1. ScCuSi in P-62m: r2SCAN intrinsic resistivity at 300 K 29 μΩ cm
2. SrCu in Cmcm: r2SCAN ρ(300 K) for 8 nm × 8 nm wire from r2SCAN 17.8 μΩ cm
3. rhombohedral PbSb2S4 in R-3m: r2SCAN high-frequency dielectric constant ε∞ (r2SCAN) 15.09
4. rhombohedral Th5Si4Te3 in R3m: r2SCAN calculated energy band gap 0.0 eV